Simulation summary

When the PtNi2Ag3O6 (010) surface in C2/m, No. 12 (4.5 Å film) is calculated with hybrid DFT (HSE06) (remark: doubtful), the calculated electronic band gap is 0.5 eV. When gadolinium replacing yttrium (Gd(Y)) in YSc2Pd4In in R-3m, No. 166 (1 in 4) is calculated with DFT (r2SCAN), the substitution energy E_sub is 0.3 eV. We ran hybrid DFT (HSE06) on a neutral aluminum vacancy (V(Al)) (8-fold site) in Ru2CoAl3 in P4/mmm, No. 123 (24-atom cell) and found that its average DOS within approximately ±0.4 eV of the Fermi level is 0.531 states/eV per atom. When CdHg4Se2S3 in C2, No. 5 is calculated with DFT (r2SCAN), the cell volume per atom is 27 Å3/atom. When a neutral Al vacancy in Sc3AlN2 in P63/mmc (48-atom cell, from the pure elements) is calculated with DFT (r2SCAN), the E_form is 2.2 eV. We ran HSE12 on MgTiAuAg in F-43m and found that its average DOS within approximately ±0.4 eV of the Fermi level is 0.423 states/eV per atom. When a nanosheet of Cu2Sb2S5 in C2/m, No. 12 (1 layer) is calculated with optB88-vdW, the average DOS within approximately ±0.2 eV of the Fermi level is 0.537 states/eV per atom. We ran hybrid DFT (HSE06) on the FeIr2Rh (100) surface in I4/mmm, No. 139 (5.7 Å film) and found that its work function Φ is 4.9 eV.